Calculated properties

Q: What does DFT-r2SCAN give for Y4As3S (I4/mmm)?
A: The ρph(300 K) along the best-conducting direction (r2SCAN) is 17.94 uOhm cm, the r2SCAN electrical resistivity anisotropy ratio (max/min) is 1.06, the electrical resistivity due to phonon scattering at 77 K, calculated with Ziman's formula and the r2SCAN functional is 2.38 uOhm cm, the temperature coefficient of resistivity (TCR) due to electron-phonon scattering at 300 K, calculated with r2SCAN is 0.371 % per K, the Drude relaxation time at 300 K (r2SCAN) is 18.6 fs and the ħω_p (r²SCAN) is 3.79 eV.

Task: estimate the DFT-r2SCAN result for the terbium rhenium boride Tb3ReB7 (Cmcm).
Answer: ρph(300 K) along the best-conducting direction (r2SCAN) 107.78 uOhm cm, r2SCAN electrical resistivity anisotropy ratio (max/min) 1.81, electrical resistivity due to phonon scattering at 77 K, calculated with Ziman's formula and the r2SCAN functional 15.48 uOhm cm, temperature coefficient of resistivity (TCR) due to electron-phonon scattering at 300 K, calculated with r2SCAN 0.434 % per K, Drude relaxation time at 300 K (r2SCAN) 10.6 fs and ħω_p (r²SCAN) 1.79 eV

Task: estimate the DFT-r2SCAN result for Cu3SbSe4 (I-42m).
Answer: ρph(300 K) along the best-conducting direction (r2SCAN) 65.52 uOhm cm

Q: What does DFT-r2SCAN give for the actinium iridium germanide AcIr2Ge2 (P4/nmm)?
A: The ρph(300 K) along the best-conducting direction (r2SCAN) is 37.35 uOhm cm.

Q: What does DFT-r2SCAN give for the thallium niobium selenide TlNb6Se8 (P-3)?
A: The ρph(300 K) along the best-conducting direction (r2SCAN) is 92.05 uOhm cm.

Task: estimate the DFT-r2SCAN result for the Li-Ca-In compound LiCa4In3 (R-3m).
Answer: ρph(300 K) along the best-conducting direction (r2SCAN) 38.63 uOhm cm

Task: estimate the DFT-r2SCAN result for the yttrium platinum phosphide YPt8P2 (C2/m).
Answer: ρph(300 K) along the best-conducting direction (r2SCAN) 26.85 uOhm cm

Task: estimate the DFT-r2SCAN result for the holmium cobalt germanide HoCoGe3 (Cmmm).
Answer: ρph(300 K) along the best-conducting direction (r2SCAN) 41.51 uOhm cm

Task: estimate the DFT-r2SCAN result for Nb4SiC3 (P63/mmc).
Answer: ρph(300 K) along the best-conducting direction (r2SCAN) 37.24 uOhm cm

Q: What does DFT-r2SCAN give for the Nb-W compound Nb3W (Fm-3m)?
A: The ρph(300 K) along the best-conducting direction (r2SCAN) is 11.25 uOhm cm, the r2SCAN electrical resistivity anisotropy ratio (max/min) is 1.00, the electrical resistivity due to phonon scattering at 77 K, calculated with Ziman's formula and the r2SCAN functional is 1.69 uOhm cm, the temperature coefficient of resistivity (TCR) due to electron-phonon scattering at 300 K, calculated with r2SCAN is 0.363 % per K, the Drude relaxation time at 300 K (r2SCAN) is 5.9 fs and the ħω_p (r²SCAN) is 8.57 eV.

Task: estimate the DFT-r2SCAN result for the Ag-Au-In compound Ag2Au8In (C2/m).
Answer: ρph(300 K) along the best-conducting direction (r2SCAN) 7.02 uOhm cm

Task: estimate the DFT-r2SCAN result for the Ho-Tl compound HoTl (Pm-3m).
Answer: ρph(300 K) along the best-conducting direction (r2SCAN) 33.42 uOhm cm

Task: estimate the DFT-r2SCAN result for Er4Os7Ge6 (Im-3m).
Answer: ρph(300 K) along the best-conducting direction (r2SCAN) 109.67 uOhm cm

Q: What does DFT-r2SCAN give for the nickel iridium silicide NiIrSi (Pnma)?
A: The ρph(300 K) along the best-conducting direction (r2SCAN) is 43.49 uOhm cm, the r2SCAN electrical resistivity anisotropy ratio (max/min) is 1.48, the electrical resistivity due to phonon scattering at 77 K, calculated with Ziman's formula and the r2SCAN functional is 7.83 uOhm cm, the temperature coefficient of resistivity (TCR) due to electron-phonon scattering at 300 K, calculated with r2SCAN is 0.368 % per K, the Drude relaxation time at 300 K (r2SCAN) is 13.2 fs and the ħω_p (r²SCAN) is 2.73 eV.

Q: What does DFT-r2SCAN give for Ta2AlC MAX phase (P63/mmc)?
A: The ρph(300 K) along the best-conducting direction (r2SCAN) is 9.75 uOhm cm, the r2SCAN electrical resistivity anisotropy ratio (max/min) is 5.43, the electrical resistivity due to phonon scattering at 77 K, calculated with Ziman's formula and the r2SCAN functional is 1.75 uOhm cm, the temperature coefficient of resistivity (TCR) due to electron-phonon scattering at 300 K, calculated with r2SCAN is 0.409 % per K, the Drude relaxation time at 300 K (r2SCAN) is 14.5 fs and the ħω_p (r²SCAN) is 5.02 eV.

Q: What does DFT-r2SCAN give for the Dy-Cd compound DyCd (Pm-3m)?
A: The ρph(300 K) along the best-conducting direction (r2SCAN) is 36.09 uOhm cm.

Task: estimate the DFT-r2SCAN result for Ni3PtGa4 (R3).
Answer: ρph(300 K) along the best-conducting direction (r2SCAN) 22.81 uOhm cm

Q: What does DFT-r2SCAN give for the Pt-Cu-Ga compound PtCuGa4 (P4/mmm)?
A: The ρph(300 K) along the best-conducting direction (r2SCAN) is 10.40 uOhm cm, the r2SCAN electrical resistivity anisotropy ratio (max/min) is 1.07, the electrical resistivity due to phonon scattering at 77 K, calculated with Ziman's formula and the r2SCAN functional is 2.03 uOhm cm, the temperature coefficient of resistivity (TCR) due to electron-phonon scattering at 300 K, calculated with r2SCAN is 0.350 % per K, the Drude relaxation time at 300 K (r2SCAN) is 7.7 fs and the ħω_p (r²SCAN) is 7.72 eV.

Q: What does DFT-r2SCAN give for the Y-Ru-Cu compound YRuCu (Imma)?
A: The ρph(300 K) along the best-conducting direction (r2SCAN) is 15.76 uOhm cm.

Q: What does DFT-r2SCAN give for the Ba-Ag-Zn compound BaAg2Zn3 (Cmcm)?
A: The ρph(300 K) along the best-conducting direction (r2SCAN) is 33.12 uOhm cm.

Q: What does DFT-r2SCAN give for the indium tin telluride InSnTe2 (R-3m)?
A: The ρph(300 K) along the best-conducting direction (r2SCAN) is 55.69 uOhm cm, the r2SCAN electrical resistivity anisotropy ratio (max/min) is 1.11, the electrical resistivity due to phonon scattering at 77 K, calculated with Ziman's formula and the r2SCAN functional is 13.62 uOhm cm, the temperature coefficient of resistivity (TCR) due to electron-phonon scattering at 300 K, calculated with r2SCAN is 0.339 % per K, the Drude relaxation time at 300 K (r2SCAN) is 3.8 fs and the ħω_p (r²SCAN) is 4.67 eV.

Q: What does DFT-r2SCAN give for the palladium boride Pd5B2 (C2/c)?
A: The ρph(300 K) along the best-conducting direction (r2SCAN) is 17.51 uOhm cm.

Task: estimate the DFT-r2SCAN result for Zr6CN5 (C2/m).
Answer: ρph(300 K) along the best-conducting direction (r2SCAN) 15.42 uOhm cm

Q: What does DFT-r2SCAN give for cubic titanium carbide?
A: The ρph(300 K) along the best-conducting direction (r2SCAN) is 11.70 uOhm cm, the r2SCAN electrical resistivity anisotropy ratio (max/min) is 1.00, the electrical resistivity due to phonon scattering at 77 K, calculated with Ziman's formula and the r2SCAN functional is 0.40 uOhm cm, the temperature coefficient of resistivity (TCR) due to electron-phonon scattering at 300 K, calculated with r2SCAN is 0.557 % per K, the Drude relaxation time at 300 K (r2SCAN) is 28.7 fs and the ħω_p (r²SCAN) is 3.82 eV.

Q: What does DFT-r2SCAN give for Ca4Cu (C2/m)?
A: The ρph(300 K) along the best-conducting direction (r2SCAN) is 19.16 uOhm cm.

Q: What does DFT-r2SCAN give for the palladium aluminum selenide Pd5AlSe2 (I4/mmm)?
A: The ρph(300 K) along the best-conducting direction (r2SCAN) is 49.77 uOhm cm, the r2SCAN electrical resistivity anisotropy ratio (max/min) is 5.75, the electrical resistivity due to phonon scattering at 77 K, calculated with Ziman's formula and the r2SCAN functional is 13.44 uOhm cm, the temperature coefficient of resistivity (TCR) due to electron-phonon scattering at 300 K, calculated with r2SCAN is 0.349 % per K, the Drude relaxation time at 300 K (r2SCAN) is 9.2 fs and the ħω_p (r²SCAN) is 2.79 eV.

Q: What does DFT-r2SCAN give for the Sr-Pd-Cu compound Sr2PdCu (P21/m)?
A: The ρph(300 K) along the best-conducting direction (r2SCAN) is 8.88 uOhm cm.

Task: estimate the DFT-r2SCAN result for the Mg-Ni-Sn compound Mg2Ni2Sn (Immm).
Answer: ρph(300 K) along the best-conducting direction (r2SCAN) 6.09 uOhm cm, r2SCAN electrical resistivity anisotropy ratio (max/min) 3.27, electrical resistivity due to phonon scattering at 77 K, calculated with Ziman's formula and the r2SCAN functional 2.02 uOhm cm, temperature coefficient of resistivity (TCR) due to electron-phonon scattering at 300 K, calculated with r2SCAN 0.356 % per K, Drude relaxation time at 300 K (r2SCAN) 16.1 fs and ħω_p (r²SCAN) 5.21 eV

Q: What does DFT-r2SCAN give for the molybdenum nitride Mo4N3 (Imm2)?
A: The ρph(300 K) along the best-conducting direction (r2SCAN) is 39.05 uOhm cm, the r2SCAN electrical resistivity anisotropy ratio (max/min) is 2.12, the electrical resistivity due to phonon scattering at 77 K, calculated with Ziman's formula and the r2SCAN functional is 5.48 uOhm cm, the temperature coefficient of resistivity (TCR) due to electron-phonon scattering at 300 K, calculated with r2SCAN is 0.411 % per K, the Drude relaxation time at 300 K (r2SCAN) is 5.5 fs and the ħω_p (r²SCAN) is 4.23 eV.

Q: What does DFT-r2SCAN give for the promethium mercury telluride PmHg2Te (Cmcm)?
A: The ρph(300 K) along the best-conducting direction (r2SCAN) is 41.98 uOhm cm, the r2SCAN electrical resistivity anisotropy ratio (max/min) is 4.06, the electrical resistivity due to phonon scattering at 77 K, calculated with Ziman's formula and the r2SCAN functional is 13.54 uOhm cm, the temperature coefficient of resistivity (TCR) due to electron-phonon scattering at 300 K, calculated with r2SCAN is 0.338 % per K, the Drude relaxation time at 300 K (r2SCAN) is 5.5 fs and the ħω_p (r²SCAN) is 3.95 eV.

Task: estimate the DFT-r2SCAN result for ZrGa2 (Cmmm).
Answer: ρph(300 K) along the best-conducting direction (r2SCAN) 17.16 uOhm cm

Q: What does DFT-r2SCAN give for Tl6IO12 (R-3)?
A: The ρph(300 K) along the best-conducting direction (r2SCAN) is 20.77 uOhm cm, the r2SCAN electrical resistivity anisotropy ratio (max/min) is 1.06, the electrical resistivity due to phonon scattering at 77 K, calculated with Ziman's formula and the r2SCAN functional is 1.68 uOhm cm, the temperature coefficient of resistivity (TCR) due to electron-phonon scattering at 300 K, calculated with r2SCAN is 0.470 % per K, the Drude relaxation time at 300 K (r2SCAN) is 33.1 fs and the ħω_p (r²SCAN) is 2.64 eV.